Simulation summary

Calculations on the reaction Mo(N(CH3)2)4* → Mo(N(CH3)2)3* + N(CH3)2* on Mo(110) precovered with 11.4 O per nm² (1.75 nm² cell) with harmonic transition-state theory on optB88-vdW//rev-vdW-DF2 (remark: the same calculation in rev-vdW-DF2 missed its lab check on clean surfaces' barriers; includes a transfer of charge that depends on the cell, and is probably overstated; an adsorbed state may be short-lived; it may split as it lands; the layer has a lower arrangement that the search missed; the saddle has no imaginary mode on a rigid slab; the layer rearranges into a higher form than its reference, and a lower one may exist; getting through the layer probably has a higher barrier; may be too fast, as any rise to the separated fragments isn't counted) yield a log10 of the forward rate constant in s⁻¹ (200 °C) of 3.3, a log10 of the forward rate constant in s⁻¹ (300 °C) of 4.0 and a log10 of the forward rate constant in s⁻¹ (400 °C) of 4.5.
Calculations on the reaction Ru(acac)* + O* → Ru* + CH3C(O)2CHC(CH3)O* on Ru(10-11) (acac: acetylacetonate) with harmonic transition-state theory on rev-vdW-DF2 (remark: this method missed its lab check on barriers; close to its periodic image, so may depend on the cell's size; the saddle is only one stage's, and another may be higher; the barrier may be too low, as DFT didn't follow the whole path; DFT didn't follow the whole path; the saddle is mainly another motion than the bond's breaking) yield a log10 of the forward rate constant in s⁻¹ (200 °C, per site at unit coverages) of -9.1, a log10 of the forward rate constant in s⁻¹ (300 °C, per site at unit coverages) of -5.3 and a log10 of the forward rate constant in s⁻¹ (400 °C, per site at unit coverages) of -2.7.
Calculations on the surface reaction CH2CC(ads) + O(ads) → CHCC(ads) + OH(ads) on Ir(211) with harmonic transition-state theory on optB88-vdW//rev-vdW-DF2 (remark: the same calculation in rev-vdW-DF2 missed its lab check on barriers) yield a log10 of the forward rate constant in s⁻¹ (200 °C, per site at unit coverages) of -7.7, a log10 of the forward rate constant in s⁻¹ (300 °C, per site at unit coverages) of -4.0, a log10 of the forward rate constant in s⁻¹ (400 °C, per site at unit coverages) of -1.4 and a log10 of the backward rate constant in s⁻¹ (300 °C, per site at unit coverages) of 0.8.
With harmonic transition-state theory on r2SCAN+rVV10//rev-vdW-DF2, we obtain for the reaction Rh(acac)(cod)* + O* → Rh(CH3C(O)CHC(CH2)O)(cod)* + OH* on Rh(211) (acac: acetylacetonate, cod: 1,5-cyclooctadiene) (remark: the same calculation in rev-vdW-DF2 missed its lab check on barriers; the slab's lower magnetic state isn't used) a log10 of the forward rate constant in s⁻¹ (200 °C, per site at unit coverages) of 3.2, a log10 of the forward rate constant in s⁻¹ (300 °C, per site at unit coverages) of 4.8, a log10 of the forward rate constant in s⁻¹ (400 °C, per site at unit coverages) of 6.0 and a log10 of the backward rate constant in s⁻¹ (300 °C, per site at unit coverages) of -7.6.